Simulation summary

With HSE06+rVV10 on r²SCAN+rVV10 geometries, we obtain for one Hf atom on unsupported monolayer h-BN with a di-vacancy defect (adatom binding site, substrate supercell of 70 atoms) a HOMO energy relative to the vacuum level on the atom's side of -3.77 eV and a lowest unoccupied eigenvalue aligned to the electrostatic vacuum potential on the atom's side of -2.63 eV. Calculations on Cu adatom on a free-standing 1H-WSe<sub>2</sub> monolayer containing a single top-layer Se vacancy (at the site where it settles coming from above, 80 atoms per repeat unit of the sheet) with r²SCAN+rVV10 yield a HOMO energy relative to the vacuum level on the atom's side of -4.57 eV and a lowest unoccupied eigenvalue aligned to the electrostatic vacuum potential on the atom's side of -4.15 eV. With HSE06+rVV10 on r²SCAN+rVV10 geometries, we obtain for one In atom on free-standing pristine monolayer 1T-SnS2 (where it lands, in a periodic sheet of 48 atoms) (remark: the spin state depends on the k-mesh) a HOMO energy relative to the vacuum level on the atom's side of -4.95 eV and a lowest unoccupied eigenvalue aligned to the electrostatic vacuum potential on the atom's side of -4.68 eV. With r²SCAN+rVV10, we obtain for one Cr atom on a free-standing 1H-WS<sub>2</sub> sheet missing one complete WS_6 trigonal prism (adatom binding site, substrate supercell of 74 atoms) a HOMO energy relative to the vacuum level on the atom's side of -5.69 eV and a lowest unoccupied eigenvalue aligned to the electrostatic vacuum potential on the atom's side of -5.41 eV.